Computed values

crystal	case	theory	remark	molecular adsorption energy (negative if bound) [eV]
amorphous SiO2 with 4.1 OH per nm²	tricarbonyl(trimethylenemethane)ruthenium adsorbed on a full inhibitor layer of 2,2,6,6-tetramethyl-3,5-heptanedione (enol) (bound by Hthd + OH* → C11H19O2* + H2O; 1.4 per nm²), less one molecule per cell,, 1.45 nm² cell	HSE06-D3(BJ)//r2SCAN+rVV10	not checked against measurements; one patch of a glass that a learned potential made; the slab has a lower form	-0.84
bare Ru(0001)	(tert-butylimido)tris(dimethylamido)tantalum adsorbed on a full inhibitor layer of (dimethylamino)trimethylsilane (bound by SiMe3(NMe2) → SiC5H14N* + ½ H2; 1.9 per nm²), 1.57 nm² cell	rev-vdW-DF2//r2SCAN+rVV10	not checked against measurements	-0.17
amorphous HfO2 film surface with an areal OH density of 6.7/nm²	(cyclopentadienyl)tris(dimethylamido)hafnium adsorbed on a full inhibitor layer of methanesulfonic acid (bound by MeSO3H + OH* → CH3SO3* + H2O; 4.2 per nm²), less one molecule per cell,, 1.19 nm² of surface per supercell	rev-vdW-DF2//r2SCAN+rVV10	not checked against measurements; one patch of a glass that a learned potential made; the reference layer relaxed to a lower form	-0.74
amorphous Al2O3 film surface with an areal OH density of 7.2/nm²	MoCl5 adsorbed on a full inhibitor layer of 1,2,4-triazole (bound by triazole + OH* → C2H2N3* + H2O; 2.7 per nm²), 1.11 nm² of surface per supercell	optB88-vdW//r2SCAN+rVV10	not checked against measurements; one patch of a glass that a learned potential made; the slab has a lower form	-1.75
clean copper (111) surface	methoxo(methyl)bis(methylcyclopentadienyl)hafnium adsorbed on a full inhibitor layer of acetic acid (bound by AcOH → C2H3O2* + ½ H2; 6.7 per nm²), 1.48 nm² of surface per supercell	optB88-vdW//r2SCAN+rVV10	not checked against measurements	-0.80
clean (100)-oriented TiN surface	tetrakis(dimethylamido)hafnium adsorbed on a full inhibitor layer of aniline (bound by aniline → C6H6N* + ½ H2; 4.5 per nm²), less one molecule per cell,, 1.78 nm² of surface per supercell	rev-vdW-DF2//r2SCAN+rVV10	not checked against measurements	-0.59
amorphous Si3N4 with 4.3 NH2 and 4.3 NH per nm²	bis(cyclopentadienyl)dihydridomolybdenum adsorbed, 1.16 nm² cell	ωB97M-V//r2SCAN+rVV10	not checked against measurements; one patch of a glass that a learned potential made; the slab has a lower form	-0.96
clean molybdenum (110) surface	Mo(CO)6 adsorbed on a full inhibitor layer of C6H6 (bound by C6H6 → C6H5* + ½ H2; 2.6 per nm²), less one molecule per cell,, 1.54 nm² of surface per supercell	rev-vdW-DF2//r2SCAN+rVV10	not checked against measurements; the adsorbed molecule has taken so much charge that it has all but reacted	-4.29
amorphous TiO2 film surface with an areal OH density of 4.1/nm²	tetrakis(dimethylamido)titanium adsorbed on a full inhibitor layer of acetic acid (bound by AcOH + OH* → C2H3O2* + H2O; 4.1 per nm²), less one molecule per cell,, 1.46 nm² of surface per supercell	rev-vdW-DF2//r2SCAN+rVV10	not checked against measurements; one patch of a glass that a learned potential made	-0.74
W(110), with half a layer of O in threefold hollows (2×1)	HfCl4 adsorbed, 1.13 nm² cell	r2SCAN+rVV10	not checked against measurements	-2.18
hydroxylated ZrO2(-111) in the monoclinic phase, with 4.5 bridging OH/nm²	MoO2Cl2 adsorbed on a full inhibitor layer of (dimethylamino)trimethylsilane (bound by SiMe3(NMe2) + H* → SiC3H9* + C2H7N; 3.0 per nm²), less one molecule per cell,, 1.33 nm² of surface per supercell	r2SCAN+rVV10	not checked against measurements; includes a rearrangement of the surface	-1.94
amorphous Ta2O5 film surface with an areal OH density of 4.7/nm²	bis(ethylcyclopentadienyl)ruthenium adsorbed on a full inhibitor layer of butylphosphonic acid (bound by BuPO3H2 + OH* → PC4H10O3* + H2O; 4.7 per nm²), less one molecule per cell,, 1.27 nm² of surface per supercell	r2SCAN+rVV10	not checked against measurements; one patch of a glass that a learned potential made; the reference layer relaxed to a lower form; the slab has a lower form	-0.75
amorphous WO3 with 4.1 OH/nm² (model of the native oxide on W)	bis(cyclopentadienyl)ruthenium adsorbed, 1.46 nm² of surface per supercell	r2SCAN+rVV10	not checked against measurements; one patch of a glass that a learned potential made	-1.01